Computed values

| Formula | Symmetry | Case | Method | Remark | Result |
|---|---|---|---|---|---|
| ruthenium iron bromide (RuFeBr6) | R3, rhombohedral | - | rev-vdW-DF2 | doubtful | lattice constant a 6.359 Å; lattice constant c 17.71 Å; density 5.110 g/cm³; mean distance to the nearest neighbour 2.502 Å; mean spacing of the layers 5.905 Å |
| 2H-gallium monosulfide | - | Hg atom occupying a Ga lattice site (Hg_Ga), 25% Hg | rev-vdW-DF2 | - | computed gap between filled and empty levels 0.000 eV |
| cobalt nickel silicide (CoNi2Si6) | Immm, orthorhombic | - | GGA-PBEsol | - | density of states within about 0.2 eV of the Fermi level 0.147 states/eV per atom |
| fluorite-type CuAl2 | - | Zn atom occupying an Al lattice site (Zn_Al), 1 in 16 | r²SCAN | - | density of states within about 0.4 eV of the Fermi level 0.264 states/eV per atom |
| ordered Sn0.5Ge0.5 | Pmna, orthorhombic | (100) face, 4.3 Å film, hydrogen-capped | r²SCAN | - | distance between the film's outermost nuclei other than H 2.233 Å; shortest distance between two atoms other than H 2.434 Å |
| ordered Si2.5Ge0.5N4 | Pm, monoclinic | - | GGA-PBE | - | volume 11 Å³ per atom |
| gallium aluminum antimonide (Ga4Al3Sb7) | Cm, monoclinic | neutral Al vacancy (V_Al) (site 3 of 3), 42-atom cell | GGA-PBEsol | - | net spin moment of the cell 0.992 μB; largest spin moment on one atom 0.094 μB |
| intermetallic LiAg2 | P-3m1, trigonal | (0001) face, 20.5 Å film | RPBE | - | work function 3.8 eV |